First-principles data

Carbon incorporated on the oxygen sublattice in A-type La2O3 (total magnetization (μB): 1 for q = +3, 2 for q = +2, metastable minimum for q = +2) was studied in DD-r2SCAN (remark: one charge is never the lowest (negative U); the host also self-traps holes; such barriers missed their lab check, and real ones can be far lower), where its Marcus capture barrier (hole capture at charge +2) equals 2.27 eV.
An In atom (bonded to 6 O; 3.63 Å from the defect) at an O vacancy with one H 2.5 Å away (charge -1; as H on metal; the missing O was bonded to 3 In; the metals nearest to the vacant site are In at 1.7 Å, In at 2.0 Å, In at 2.5 Å, In at 3.3 Å and In at 4.0 Å) in amorphous-phase In2O3 was studied in LAK on r2SCAN geometries (remark: such values missed their lab check, which had only other elements; a learned potential made the glass; it may ionize in a larger cell; metals trap two of the electrons, and in HSE06 such forms are almost never as stable as charge +1), where its quadrupole coupling C_Q of ¹¹⁵In equals -187 MHz.
interstitial hydrogen near the 4H-SiC(1-100)/SiO2 interface (5.6 Å deep in the amorphous SiO2 measured from interface #2, number of O bonds 1 for charge +1 e and 1 for charge -1 e) was studied in HISS (remark: one site in one model; shallow levels aren't counted; includes a wider rearrangement of the stack; its rebonding leaves an atom further out short of a bond; involves a charge that breaks a bond of the interface's own; the H stays a proton, with its electrons on the stack's own atoms; its depth differs with its charge), where its stable charge with the Fermi level at the VBM of 4H-SiC equals 1 e and its stable charge with the Fermi level at the CBM of 4H-SiC equals -1 e.
a Ga vacancy near the interface of HfO2 on GaAs(110) (7.1 Å into the GaAs from interface 2, the lower (110) face of GaAs against HfO2, at a site bonded to 4 As) was studied in HSE06 (remark: one site in one model; the defect moves or rebonds away from this site; this method missed its lab check; includes rebonding), where its mass-weighted displacement ΔQ between the charge states (+1/-2) equals 21.0 amu^½ Å.
Within r2SCAN+rVV10, zb-AlN:Zn,Ge with Zn on 25% and Ge on 25% of cation sites (zero pressure, one Al24Zn12Ge12N48 SQS) is found to have an effective coordination number of N of 3.8 and a mean bond length of N of 1.904 Å.
The etch step *GaBr + Br2(g) → *GaBr-Br + Br (on 1 As), where Br is shared with Ga (Br2 splitting its Br-Br bond; once the site has reacted with 1 Br2) on clean (110) facet of GaAs (A_cell = 1.35 nm²) was studied in rev-vdW-DF2//r2SCAN+rVV10 (remark: not checked against measurements; a barrierless path may exist; a higher saddle may lie on the way; a lower path may exist; the molecule first splits at other atoms; the saddle covers only a later part of the step; the saddle covers only part of the step), where its reverse barrier equals 0.25 eV.
Within HSE06-D3(BJ)//r2SCAN+rVV10, the ligand transfer F* + AlCl3 → Cl* + AlFCl2, which hands Cl to a top La atom (originally bonded to 9 F) on LaF3(0001) (1.33 nm² cell) (remark: r2SCAN+rVV10 missed its lab check on barriers; a higher saddle may lie on the way; a lower path may exist) is found to have an activation barrier (from the adsorbed state) of 0.88 eV, a transition-state energy (relative to the separated reactants) of -1.54 eV, a reverse barrier (from the adsorbed products) of 1.52 eV and an overall barrier (largest rise from any state to a later one, desorption included) of 2.60 eV.
polar orthorhombic (Pca21) ZrO2 with Sr on 3.12% of the cation sites and W on 3.12% of the cation sites (no applied stress, Zr30SrWO64 quasirandom supercell (one configuration), homogeneous reversal via polar-spacer layer interchange) was studied in LDA (remark: not checked against measurements), where its switching barrier equals 30.1 meV per formula unit, its energy of the reversed state relative to the start, with the dopants left in place equals -0.1 meV per formula unit and its spontaneous polarization (half the charge switched along c) equals 55.6 μC/cm².
Within RPBE on r2SCAN geometries, V impurity in Ta2N (P-31m, #162) (chemical-potential range limited by precipitation of the pure elements or by vacancies forming spontaneously, without other compounds as competing phases) (remark: the same calculation in r2SCAN missed its lab check) is found to have an equilibrium activation energy of diffusion by Ta vacancies, from its most stable site (Ta-rich) of 5.47 eV and an equilibrium activation energy of diffusion by Ta vacancies, from its most stable site (N-rich) of 4.29 eV.
the gas-phase conversion of WCl5 to W(PH2)Cl4 via protonolysis by PH3 with release of HCl was studied in ωB97X-D3(BJ), where its W-P distance (new bond in the first product) equals 2.33 Å, its W-P Mayer bond order (new bond in the first product) equals 1.36, its Hirshfeld charge on the W in the first product equals 0.43 e, its H-Cl distance (new bond in the second product) equals 1.28 Å and its H-Cl Mayer bond order (new bond in the second product) equals 0.99.
the dissociation of adsorbed H2 into 2 adsorbed H atoms on Rh(211) at an EtCp coverage of 2.2 nm⁻² (slab cell with a surface area of 1.78 nm²) was studied in harmonic transition-state theory on optB88-vdW//rev-vdW-DF2 (remark: the same calculation in rev-vdW-DF2 missed its lab check on clean surfaces' barriers; it may split as it lands; the layer rearranges into a higher form than its reference, and a lower one may exist; the search may have missed a lower arrangement of the layer), where its log10 of the forward rate constant in s⁻¹ (200 °C) equals 10.9, its log10 of the forward rate constant in s⁻¹ (300 °C) equals 11.0 and its log10 of the forward rate constant in s⁻¹ (400 °C) equals 11.0.
Within r2SCAN on HSE06 geometries, Fe on Ga's site next to Ge on Ga's site in wurtzite GaN (P63mc) (charge +1, spin 5/2, about Cs symmetry, nucleus: Ge with 4 N at 1.88 Å, part of the defect, 3.2 Å from the atom with the most spin) (remark: the isotropic part lacks core polarization) is found to have an isotropic ⁷³Ge hyperfine coupling a of -1.25 MHz and an axial ⁷³Ge hyperfine coupling b (A∥ = a + 2b) of -0.14 MHz.
Within DD-PBE0 on HSE06 geometries, N on P's site next to a vacancy of Ga in zinc-blende GaP (F-43m) (charge -1, spin 1, about C3v symmetry, nucleus: P with 4 Ga at 2.36 to 2.37 Å, 3.92 Å from the atom with the most spin, mean of 3 alike) (remark: the isotropic part lacks core polarization) is found to have an isotropic ³¹P hyperfine coupling a of 10.0 MHz and an axial ³¹P hyperfine coupling b (A∥ = a + 2b) of 6.59 MHz.
a regular O atom (as a self-trapping site) near the interface of amorphous HfO2 on amorphous InGaZn4O7 (3.6 Å from interface 2 in a-HfO2, coordinated by 3 Hf) was studied in HSE06 (remark: one site in one model; this method missed its lab check), where its isotropic O-17 hyperfine coupling of the atom with the most spin (charge state +1) equals -51.2 MHz.
Pd on Al's site in wurtzite AlN (P63mc) (charge 0, spin 3/2, about C3v symmetry, nucleus: Al with 4 N at 1.86 to 1.90 Å, 3.14 Å from the atom with the most spin, mean of 6 alike) was studied in DD-PBE0 on HSE06 geometries, where its quadrupole coupling eQVzz/h of ²⁷Al equals -2.19 MHz and its net spin on the atom (in its Voronoi cell) equals 0.009 electrons.
An O atom (bonded to 2 In and 1 Zn; 3.87 Å from the defect) at interstitial H (charge -1; as H on metal; nearest metals Zn at 1.8 Å, In at 1.9 Å, Ga at 2.6 Å, Ga at 3.0 Å and In at 3.0 Å) in amorphous phase of In-Ga-Zn-O with 3:2:1 cation stoichiometry was studied in LAK on r2SCAN geometries (remark: such values missed their lab check; a learned potential made the glass; usually not the lowest form at this charge; the sign means little, as η is near 1), where its quadrupole coupling C_Q of ¹⁷O equals 3.61 MHz.
The complex formed by germanium incorporated on the silicon sublattice and hafnium incorporated on the silicon sublattice in beta-Si3N4 (P6_3/m, #176) (charge -1, spin 1/2, about C1 symmetry, nucleus: Ge with 4 N at 1.79 to 1.83 Å, part of the defect, 3.33 Å from the atom with the most spin) was studied in r2SCAN on HSE06 geometries (remark: this charge is never the stable one), where its quadrupole coupling eQVzz/h of ⁷³Ge equals 20.0 MHz and its net spin on the atom (in its Voronoi cell) equals 0.002 electrons.
Niobium incorporated on the aluminum sublattice in alpha-Al2O3 (charge state -1, 3 unpaired electrons) was studied in r2SCAN + T-matrix (remark: not checked against measurements; the defect's scattering is probably a little low; a charged defect's resonance can depend on the cell's size; leaves out scattering by the defect's spin or reorientation), where its lowest resonant phonon-scattering frequency (sharp or broad, from the scattering phase shifts) equals 4.8 THz.
the reaction Mo(C6H6)(CO)3* + O* → Mo(cyclo[CCHCHCHCHCH])(CO)3* + OH* on Mo(110) was studied in harmonic transition-state theory on RPBE//rev-vdW-DF2 (remark: an adsorbate's ring lies on the surface, and has nearly left its metal), where its log10 of the backward rate constant in s⁻¹ (300 °C, per site at unit coverages) equals 0.2.
Within rev-vdW-DF2, the reaction HN(CH3)2* → N(CH3)2* + H* on Pt(111) (remark: this method missed its lab check) is found to have an activation barrier from the adsorbed reactant of 1.21 eV and an energy of the transition state relative to the gas-phase reactant of -0.29 eV.
the loss of one H atom from adsorbed SiH2N(CH3)2 to the Co/Si-terminated CoSi2(110) surface, leaving SiHN(CH3)2* and H* was studied in r2SCAN+rVV10//rev-vdW-DF2 (remark: not checked against measurements), where its reaction energy (each species adsorbed separately) equals -0.06 eV.
Within harmonic transition-state theory on RPBE//rev-vdW-DF2, the reaction Ru(cymene)(chd)* + O* → Ru(cymene)* + cyclo[CH(O)CH2CH2CHCHCH]* on Ru(10-11) (chd: 1,3-cyclohexadiene, cymene: p-cymene) (remark: the path may rise further; a much lower path may exist; only an estimate, as no saddle converged) is found to have a log10 of the forward rate constant in s⁻¹ (200 °C, per site at unit coverages) of -0.7, a log10 of the forward rate constant in s⁻¹ (300 °C, per site at unit coverages) of 1.8, a log10 of the forward rate constant in s⁻¹ (400 °C, per site at unit coverages) of 3.5 and a log10 of the backward rate constant in s⁻¹ (300 °C, per site at unit coverages) of -16.9.
A Ga atom (bonded to 4 O; 3.54 Å from the defect) at an O vacancy (charge +2; the missing O was bonded to 3 Ga; nearest metals Ga at 2.5 Å, Ga at 3.3 Å, Zn at 3.3 Å, Zn at 3.4 Å and Ga at 3.5 Å) in amorphous oxide of Ga and Zn in the atomic ratio 2:1 was studied in r2SCAN (remark: not checked against measurements; a learned potential made the glass; includes a lasting rearrangement of the glass; without the cell's charged background, about 0.2 eV higher per unit of positive charge; with the core hole its sign may differ), where its initial-state Ga 1s binding-energy shift (relative to its element's mean in the defect-free film) equals 0.24 eV and its initial-state Ga 1s binding-energy shift (relative to the same atom without the defect) equals 0.31 eV.
Within HISS, scandium incorporated on the tin sublattice in cassiterite (SnO2) (total magnetization (μB): 1 for q = 0, 0 for q = -1) (remark: such values missed their lab check) is found to have an emission width at 0 K (electron capture at charge 0) of 0.56 eV.
decomposition of adsorbed CH3C(C)(CH3)NH2 to adsorbed CH3C(C)CH3 and adsorbed NH2 on the W(110) surface was studied in RPBE//rev-vdW-DF2, where its activation barrier from the adsorbed reactant equals 0.93 eV.
Within rev-vdW-DF2, single H atom on the (110) facet of RhAl terminated by both Al and Rh, precovered with 7.9 H per square nanometre (slab cell with a surface area of 1.01 nm²) is found to have a shortest bond from adsorbate H to surface Rh of 1.64 Å.
an unsupported (101) nanosheet comprising 5 cationic layers of t-Hf0.5Zr0.5O2 (P42/nmc) (orientation given in the axes of a 3.6 × 3.6 × 5.2 Å cell, Hf planes alternating with Zr planes, 3 H2O per surface, in-plane cell area 45 Å²) was studied in one-shot HSE06 on r2SCAN+rVV10 orbitals and geometries (remark: the same calculation in r2SCAN+rVV10 missed its lab check; it may have no barrier to the lower form; only metastable), where its surface energy (mean of both faces, relative to the crystal and free H2O at 0 K) equals -0.01 J/m2.
An O atom (bonded to 3 Ga; 2.49 Å from the defect) at interstitial H (charge -1; as a hydroxyl; nearest metals Ga at 2.6 Å, Ga at 2.6 Å, Ga at 2.8 Å, Ga at 2.8 Å and In at 3.0 Å) in amorphous In-Ga oxide (In:Ga = 1:5) was studied in HSE06 on r2SCAN geometries (remark: such values missed their lab check; a learned potential made the glass; the structure isn't a minimum in HSE06; metals trap two of the electrons, and in HSE06 such forms are almost never as stable as charge +1; includes a lasting rearrangement of the glass), where its quadrupole coupling C_Q of ¹⁷O equals 4.60 MHz.
the reaction O3* → O2* + O* on Ir(111) precovered with 7.8 CO per nm² (1.03 nm² cell) was studied in rev-vdW-DF2 (remark: this method missed its lab check on clean surfaces' barriers; the layer rearranges into a higher form than its reference, and a lower one may exist; no saddle, as the path falls straight to the products; the top lies below the separated reactants or products), where its energy of the proposed path's top above the separately adsorbed products equals 1.97 eV and its energy of the proposed path's top relative to the gas-phase reactant equals -2.38 eV.
Within r2SCAN+rVV10, substitutional Ta at the Co site of the coincident-site heterointerface between Si-terminated CoSi2(111) and a two-layer graphene stack (substituting for Co 1.8 Å from the interface plane, one solute atom per 1.10 nm², matched at 3:7 surface cells, rotated by 10.9°, graphene strained by 0.1% and 0.1%) (remark: not checked against measurements; an idealized interface, with no sites tried inside the graphene; a lower, rearranged form isn't counted) is found to have a segregation energy from its most stable form, off the lattice sites beside an empty Co site, in bulk CoSi2 (negative if bound) of -0.72 eV.
An ordered monolayer of the alkyne C14H26 (R-C≡CH → RCC* + ½ H2, R = dodecyl) on pristine (111) facet of Al (molecular coverage 3.63 nm⁻², 1 per periodic cell) was studied in rev-vdW-DF2 (remark: this kind of calculation missed its lab check; such tilts were far too large), where its tilt of the tails from the surface normal equals 50 degrees.
The recoil ejection of Hf from the surface of clean amorphous HfO2 after addition of HCl at 2.5 nm⁻² (out-of-plane outward kick to Hf, surface bonds 5 Hf-O and 2 Hf-Cl, 1.56 Å below the highest atom, 1.19 nm² cell, T 0 K) was studied in r2SCAN+rVV10 on r2SCAN geometries (remark: not checked against measurements; a learned potential made the glass), where its frozen-atom removal energy (to take neutral Hf far away with every atom frozen) equals 23.82 eV.